First-principles data

a free-standing (011) film of 8 cation layers cut from monoclinic (P21/c) HfO2, with 3 NH3 taken up on each face per 37 Å² cell | r2SCAN+rVV10 (remark: not checked against measurements; sensitive to the arrangement of H) | mean d(cation–OH) for OH bonded to 1 cation on the face with higher E_vac 2.12 angstrom | ⟨q_Bader⟩ for OH coordinated by 1 cation on the higher-E_vac surface -0.72 e
F-exchanged β-Si₃N₄(0001) (initially 6.0 NH₂ and 6.0 NH per nm², 6.0 NH₂ per nm² replaced by F), A = 1.50 nm² per surface cell | rev-vdW-DF2//r2SCAN+rVV10 | vacuum level offset between the modified and unmodified surfaces (modified minus unmodified), referenced to the bulk-like region of the slab 1.98 eV
the reaction cyclo[CH2CH2CH2CH2CH2CH2CHCH]* → cyclo[CH2CH2CH2CHCH2CH2CHCH]* + H* on Rh(211) | optB88-vdW//rev-vdW-DF2 (remark: the same calculation in rev-vdW-DF2 missed its lab check) | activation barrier relative to the adsorbed reactant 0.71 eV | energy of the activated complex relative to the reactant in the gas phase -1.39 eV
corundum (aluminum(III) oxide), Sb incorporated on the Al sublattice (SbAl), net magnetization 1 μB (q = -3), 0 μB (q = -4), metastable geometry for q = -3 | r²SCAN (remark: one charge is never the lowest (negative U); an unsure charge correction) | ΔQ (-3/-4) 3.88 amu^½ Å | maximum atomic displacement between charge states -3 and -4 0.36 angstrom